## ScAlCl₆ (C2, no. 5)
r2SCAN+rVV10 results
magnitude of CQ(Al): 0.580 MHz
highest Al NQR frequency: 0.167 MHz

## SrP₃ (C2/m, no. 12)
HSE06 hybrid DFT results
calculated minimum direct energy gap: 0.96 eV
calculated E_gap with SO coupling: 0.96 eV

## La5GaTe4 (I4/m)
HSE06 hybrid DFT results
calculated energy band gap: 0.00 eV

## Tl₂Sc₂USe₆ (C2/m, no. 12)
r2SCAN+rVV10 results
energy above the hull (EAH): 16 meV atom⁻¹
E_coh: 4.67 eV atom⁻¹
calculated density: 6.34 g/cm3
SOC-corrected formation energy: -1.432 eV atom⁻¹

## Cs2BeSiS4 (Fddd)
r2SCAN+rVV10 results
per-atom electron population of the occupied Cs(5p) states: 6.0
occupied Cs 5p band centre relative to the VBM: -7.71 eV
per-atom electron population of the occupied Si(3p) states: 2.2
per-atom electron population of the occupied S(3p) states: 4.8
occupied S 3p band centre relative to the VBM: -1.96 eV

## Y₄SbPS₂ (P2/m, no. 10)
r2SCAN meta-GGA results
Y 4d partial density of states at the Fermi level per eV per Y atom: 0.56
Sb 5s partial density of states at the Fermi level per eV per Sb atom: 0.002
Sb 5p partial density of states at the Fermi level per eV per Sb atom: 0.13
P 3p partial density of states at the Fermi level per eV per P atom: 0.078
S 3p partial density of states at the Fermi level per eV per S atom: 0.063

## C₁₃H₁₄O₃S₂ (P2₁, no. 4)
r2SCAN+rVV10 results
K0: 10 GPa

## KLuMnS₃ (Cmcm, no. 63)
r2SCAN meta-GGA results
energy offset ΔE to the next same-spin valence band: 0.00 eV